Calculated properties

A surface Si atom (bonded to 4 O, and to N of the adsorbate; 1.5 Å below the adsorbate-free surface's top heavy atom) beside intact adsorbed NH3 on dried amorphous SiO₂ substrate with exposed, strained silicon sites and 1.4 × 10¹⁴ free OH groups per cm² (adsorbed at a surface density of 0.69 × 10¹⁴ per cm²) was studied in r²SCAN+rVV10 (remark: one small patch, and a learned potential made the glass; the surface is metastable, as it has a lower form), where its length of the shortest silicon–oxygen bond equals 1.69 Å, its max. Si-O bond distance equals 1.75 Å and its distance from surface Si to the bonded N atom of the adsorbate equals 1.90 Å.